Simulation summary

| Compound | Case | Functional | Remark | Fermi contact hyperfine coupling a_iso of ¹⁷O [MHz] | ¹⁷O dipolar hyperfine coupling T (A∥ = a_iso + 2T) [MHz] |
|---|---|---|---|---|---|
| ferroelectric orthorhombic hafnium oxide | Mg_Hf, charge -1, spin 1/2, about C1 symmetry, nucleus: O with 3 Hf at 2.05 to 2.14 Å, 2.83 Å from the atom with the most spin | r2SCAN on HSE06 geometries | this charge is never the stable one; the electron may be partly the host's own; in a test radical the isotropic part was over 25% off the all-electron value | -3.61 | -3.57 |